compound	symmetry	case	method	result
GeSb4Se7	P-3m1	at 4 GPa	r2SCAN+rVV10	lattice constant a 3.949 Å; lattice constant c 21.57 Å; density 6.341 g/cm³; mean distance to the nearest neighbour 2.775 Å; shortest distance from Sb to its first shell of neighbours 2.759 Å; longest distance from Sb to its first shell of neighbours 2.945 Å
Co₃Au₃Sn₂	#6	-1% [010] uniaxial strain	PBEsol	lattice constant a 5.385 Å; lattice constant b 4.214 Å; lattice constant c 5.493 Å; density 13.39 g/cm³; mean distance to the nearest neighbour 2.601 Å; shortest distance from Co to its first shell of neighbours 2.544 Å
Cd₅Se₄Te	#160	+0.5% biaxial strain parallel to (112̄0)	HSE06	lattice constant a 4.414 Å; lattice constant c 54.25 Å; density 5.499 g/cm³; mean distance to the nearest neighbour 2.681 Å; shortest distance from Se to its first shell of neighbours 2.659 Å; longest distance from Se to its first shell of neighbours 2.688 Å
BaCoO₂	#67	+1.5% biaxial strain parallel to (010)	PBEsol	lattice constant a 5.512 Å; lattice constant b 5.392 Å; lattice constant c 7.773 Å; density 6.562 g/cm³; mean distance to the nearest neighbour 2.170 Å; shortest distance from Ba to its first shell of neighbours 2.687 Å